Simulation summary

compound	symmetry	system	theory	result	measured
La3YIr2	C2/m	iridium-193 Mössbauer spectra	r2SCAN meta-GGA	average isomer shift relative to Ir metal 3.24 mm/s	-
SrLaPt2Ge4	Amm2	-	r2SCAN meta-GGA	DOS at E_F 0.38 per eV per atom	-
NaCa3IrO6	R-3c	-	r2SCAN meta-GGA	energy offset ΔE to the next same-spin valence band 0.00 eV	-
La2O2(O2)	Immm	-	r2SCAN meta-GGA	stiffness matrix element C44 4.4 GPa; stiffness matrix element C55 43.8 GPa; stiffness matrix element C66 47.9 GPa	-
Pt2B	Pnnm	-	r2SCAN meta-GGA	avg. Bader vol. (Pt) 16.8 Å3; avg. Bader vol. (B) 5.8 Å3	-
alpha-ferric oxide	-	-	GW (G0W0 from r2SCAN)	calculated smallest valence-to-conduction band separation at the same k-point 2.35 eV; calculated energy gap including spin-orbit interaction 2.34 eV; renormalisation factor Z at the valence-band maximum 0.71; renormalisation factor Z at the conduction-band minimum 0.62	smallest direct gap = 2.58 eV (corundum, photoelectrochemical spectral response), band gap = 2.3 eV (approximate)
LiIrSn4	I4/mcm	-	r2SCAN meta-GGA	shear modulus G 56.5 GPa; elastic modulus 137 GPa; ν 0.21; D_calc 8.96 g/cm3; bulk modulus of elasticity 80.0 GPa; universal anisotropy index A^U 0.19	-
Pd5Cu4In	P4/mmm	-	r2SCAN meta-GGA	DOS at E_F 0.25 per eV per atom	-
Nb2CrMn	Fm-3m	-	r2SCAN meta-GGA	bulk elastic modulus 202 GPa	-
PtS6Br2	P-1	-	r2SCAN+rVV10 shifted to the HSE06 gap	static refractive index n(0) 2.49; optical permittivity ε_opt 6.18; refractive index at a wavelength of 589 nm 2.67; double refraction at long wavelengths 0.526; birefringence at 589 nm 0.598; threshold energy for direct absorption of 1 per micrometer 2.72 eV	-
Mn4InC2As	P-6m2	-	r2SCAN meta-GGA	Re ε_r at 633 nm wavelength 13; imaginary part of the dielectric function at 633 nm 29	-
HfCo4In	F-43m	-	r2SCAN meta-GGA	enthalpy of formation -0.16 eV per atom	-
C13H16F3NO	P-1	-	r2SCAN+rVV10	electric field gradient V_zz at O -14.8 ×10²¹ V/m²; O quadrupolar asymmetry parameter η_Q 0.30; unsigned quadrupole coupling constant (QCC) of O 9.14 MHz; highest nuclear quadrupole resonance frequency of oxygen 2.70 MHz; electric field gradient V_zz at N -7.53 ×10²¹ V/m²; N quadrupolar asymmetry parameter η_Q 0.41	-
Ag3AmSe3	R-3	-	r2SCAN meta-GGA	DOS at E_F 0.45 per eV per atom	-
LaPtP	P63/mmc	-	r2SCAN meta-GGA	shear modulus G 49.3 GPa; elastic modulus 131 GPa; ν 0.32; D_calc 9.52 g/cm3; bulk modulus of elasticity 120 GPa; universal anisotropy index A^U 0.12	-
MgPt12In3	P4/mmm	-	r2SCAN meta-GGA	stiffness matrix element C11 285 GPa; stiffness matrix element C12 183 GPa; stiffness matrix element C13 182 GPa; stiffness matrix element C33 283 GPa; stiffness matrix element C44 89.7 GPa; stiffness matrix element C66 92.7 GPa	-
GdV(PO4)2	C2	-	r2SCAN+U	electron effective mass m_n* (density of states) 35 m_e; effective density of states for electrons at room temperature 5.3e+21 per cm³; energy offset of the next same-spin conduction band 0.94 eV; hole effective mass 19 m_e; density of states effective mass of holes 14 m_e; effective DOS N_v (T = 300 K) 1.3e+21 per cm³	-
Zr2Ni2SnSb	I-42d	-	r2SCAN meta-GGA	unsigned quadrupole coupling constant (QCC) of Ni 4.69 MHz; highest nuclear quadrupole resonance frequency of nickel 2.69 MHz; electric field gradient V_zz at Sn -0.89 ×10²¹ V/m²; Sn quadrupolar asymmetry parameter η_Q 0.00; electric field gradient V_zz at Sb 1.30 ×10²¹ V/m²; Sb quadrupolar asymmetry parameter η_Q 0.00	-
ZrSi2 (zirconium disilicide)	Cmcm	-	r2SCAN meta-GGA	product of resistivity and electron mean free path along the least favourable axis 39.7 ×10⁻¹⁶ Ω m²	-
Ba2Nb2O7	C2/m	-	r2SCAN meta-GGA	unsigned quadrupole coupling constant (QCC) of Nb 38.0 MHz; highest nuclear quadrupole resonance frequency of niobium 6.31 MHz	-
GaPSe2S2	P222	-	HSE06 hybrid DFT	calculated smallest valence-to-conduction band separation at the same k-point 2.82 eV; calculated energy gap including spin-orbit interaction 2.58 eV	-
Sr3TeSe2	P-3m1	-	r2SCAN+rVV10 shifted to the HSE06 gap	calculated absorption onset energy minus bandgap 0.65 eV; threshold energy for direct absorption of 10 per micrometer 3.56 eV; direct-transition absorption coefficient α(589 nm) 0.00 per μm; limiting efficiency of a 0.5-micrometre-thick solar cell based on the direct absorption spectrum 2.2 %	-
W2Co5Rh	Amm2	-	r2SCAN meta-GGA	magnetic moment per atom 0.00 μB/atom	-
La2AgN	Cmcm	-	r2SCAN meta-GGA	DOS at E_F 0.68 per eV per atom	-